| formula | symmetry | case | functional | remark | result |
|---|---|---|---|---|---|
| tetragonal AgInGa₂ | P4/mmm | Au_Ag defect, 1 out of 8 | r2SCAN meta-GGA | - | density of states within about 0.4 eV of the Fermi level 0.344 states/eV per atom |
| trigonal BaCaCu₂Si₂ | P3̄m1 | Bi_Si defect, 1 out of 8 | DFT (PBEsol) | doubtful | density of states within about 0.4 eV of the Fermi level 0.578 states/eV per atom |
| tetragonal VFe₂Ni₃ | P4/mmm | - | r2SCAN meta-GGA | - | density of states within about 0.4 eV of the Fermi level 0.685 states/eV per atom; spin polarisation near the Fermi level -23.33 %; largest spin moment on one atom 2.844 μB |
| HfZr3Sn2N2 | P3m1 | Na substituting for Zr (site 1 of 3), 1 in 12 | HSE06 hybrid DFT | - | density of states within about 0.4 eV of the Fermi level 0.368 states/eV per atom |
| hexagonal NbIrZn | P6̄2m | Mg_Zn defect, 1 out of 9 | r2SCAN meta-GGA | - | density of states within about 0.4 eV of the Fermi level 0.692 states/eV per atom |
| cubic TiRh₃ | Pm3̄m | - | HSE12s | - | density of states within about 0.4 eV of the Fermi level 0.579 states/eV per atom |
| Cu2HgSnS3Te | Cm | Se substituting for S (site 2 of 2), 1 in 12 | DFT (PBEsol) | - | density of states within about 0.4 eV of the Fermi level 0.145 states/eV per atom |
| tetragonal Zr₄NiCu | I422 | Ta_Zr defect, 1 out of 16 | HISS | doubtful: the cells may differ in a second way, such as a distortion that only some of them made, so their differences needn't come from the stated change | density of states within about 0.4 eV of the Fermi level 0.788 states/eV per atom |
| orthorhombic ZrMo₃S₈ | Imm2 | - | HSE06+D3(BJ) | - | density of states within about 0.4 eV of the Fermi level 0.164 states/eV per atom |
| orthorhombic Au₁₂AgIn₃ | Amm2 | neutral V_Au defect (site 2 of 6), 32-atom supercell | vdW-DF3-opt2 | - | density of states within about 0.4 eV of the Fermi level 0.316 states/eV per atom |
| tetragonal TiNbCN | I4₁md | Mo_Nb defect, 1 out of 8 | DFT (PBEsol) | - | density of states within about 0.4 eV of the Fermi level 0.364 states/eV per atom |
| Fe2Ni5 | R-3m | Au substituting for Ni (next to 12 Ni), 20% Au | r2SCAN meta-GGA | - | density of states within about 0.4 eV of the Fermi level 0.943 states/eV per atom; spin polarisation near the Fermi level -70.18 %; net spin moment of the cell 8.774 μB; largest spin moment on one atom 3.057 μB |
| tetragonal La₂Ni₂GeSi | P4mm | neutral Ni_Ge defect, 24-atom supercell | DFT (PBEsol) | - | density of states within about 0.4 eV of the Fermi level 0.837 states/eV per atom |
| Chevrel-phase Mo₆BiSe₈ | - | neutral V_Mo defect, 30-atom supercell | HSE06 hybrid DFT | - | density of states within about 0.4 eV of the Fermi level 0.210 states/eV per atom |
| rhombohedral TaNbC₂ | R3̄m | - | r2SCAN meta-GGA | - | density of states within about 0.4 eV of the Fermi level 0.329 states/eV per atom |
| tetragonal Y₂AuZn | P4/mmm | neutral Y_Zn defect, 32-atom supercell | HSE06 hybrid DFT | - | density of states within about 0.4 eV of the Fermi level 0.591 states/eV per atom |